Formula  Symmetry  Case  Functional  Remark  Result
cubic Mn3InC (100)  Pm-3m, No. 221  -  RPBE  relaxed again to a volume 16% larger than its try's  ΔE_H (RPBE) -0.11 eV; E_ads of CH3 (RPBE) 1.02 eV; DFT-RPBE adsorption energy of atomic hydrogen minus that of CH3 -1.13 eV
CAN-type GaPO4 at 290 K and 8 bar  -  CF4 alone  VASP (PBE-TS)  -  heat of adsorption (−ΔH_ads) 42.7 kJ/mol; diffusion barrier 0.218 RT
defect chalcopyrite ZnAl2Se4 (100)  -  -  HSE06, with the vacuum from r2SCAN+rVV10  -  HSE06 ionization potential 7.36 eV; electron affinity χ of the lowest-energy surface calculated with HSE06 3.91 eV
tetragonal Zr9Ni11  I4/m, No. 87  -  r²SCAN  -  mass density 7.68 g/cm³; formation energy with respect to competing phases 89 meV/atom; crystal binding energy relative to isolated atoms 5.48 eV atom⁻¹; N(EF) 0.58 per eV per atom
hexagonal Nd2MgN2Se  P63/mmc, No. 194  -  r²SCAN  4f moments left out  magnetic moment per atom 0.00 μB/atom
tetragonal RaCaSbH (001)  P4/nmm, No. 129  -  r2SCAN+rVV10  -  γ_surf 0.32 J/m²
Si: the Si(001) surface with 1 B and 3 Ge added, and 1 Si removed, structure 33b23a  -  -  Ours   (PBEsol)  -  net change in energy since the start -2.14 eV
trigonal NiCuSb2 (01-12)  P-3m1, No. 164  no spin  GGA-PBE  -  γ_surf 0.69 J/m²
orthorhombic Hf3GeN  Cmcm, No. 63  -  r²SCAN  -  E_f -1.22 eV atom⁻¹
tetragonal Ti5CuSb2  I4/mcm, No. 140  -  r²SCAN  -  E_f -0.44 eV atom⁻¹
Sr2NI  R-3m  Te on I's site  the study of a defect (r2SCAN+rVV10, against HSE06's band edges)  -  defect formation enthalpy at mid-gap EF under the growth conditions most favourable to the defect 1.14 eV; peak emission energy Eem of the defect 1.97 eV
rhombohedral BaTa2O3(AsO4)2  R32, No. 155  -  r²SCAN  -  r2SCAN high-frequency relative permittivity 3.67
tetragonal CaPd2Ge2  I4/mmm, No. 139  -  r2SCAN+rVV10  -  magnetic moment per atom 0.00 μB/atom
cubic (3C) C drift region of thickness 32 µm and dopant density 2 × 10^15 cm^-3  -  -  Band-to-band tunnelling model with HSE06 gap and PBE momentum matrix elements  an upper limit  common logarithm of the tunnelling current at the onset of breakdown -20 A/cm²
cubic K3Ir4As4 (110)  I-43m, No. 217  -  r2SCAN+rVV10  -  vacuum work function 2.54 eV
surface terminated by H3CO–Si–NH–Si(O)–Cl dimers  -  -  VASP (PBE, initial state)  -  O 1s XPS peak shift -0.32 eV; Si 2p binding energy shift of the left atom 0.54 eV; Si 2p binding energy shift of the right atom 0.98 eV
tetragonal Mo2N (100)  -  -  r²SCAN  -  γ_surf 2.02 J/m²
tetragonal ZrNi2P2  I4/mmm, No. 139  -  r²SCAN  -  cell volume per atom 12.9 Å³ per atom
20 µm of 3C-SiC, doped to 4e15 cm⁻³  -  -  Quantum ESPRESSO (PBE)  -  VBD 690 V; critical electric field strength Ecr 0.982 MV/cm; field at which the electron impact ionization coefficient reaches 10⁴ cm⁻¹ 1.01 MV/cm
ilmenite NaBiO3  R-3, No. 148  neutral O vacancy defect (VO), O-rich  r²SCAN  -  defect formation energy 1.62 eV
cubic ScCoSb  F-43m, No. 216  -  r²SCAN  -  maximum local moment m_max 0.92 μ_B; saturation magnetization 0.00 T; abs(P(EF)) 0.0 %; lowest energy among non-FM spin configurations, referenced to FM -8.9 meV per magnetic atom
tetragonal SiPoO4  I41/amd, No. 141  -  r²SCAN  -  magnetic moment per atom 0.00 μB/atom
tetragonal AgBe2InTe4  I-4, No. 82  -  r²SCAN  -  mass density 5.64 g/cm³; formation energy with respect to competing phases 27 meV/atom; crystal binding energy relative to isolated atoms 3.14 eV atom⁻¹
SiMe3(N(CC(F)(F)F)CC(F)(F)F), 375 °C  -  -  PySCF (B3LYP, small basis)  -  ETS(oxide) 1.18 eV; ΔE of reaction on oxide -0.73 eV; log₁₀ of the coated fraction of the slower-reacting surface -1.83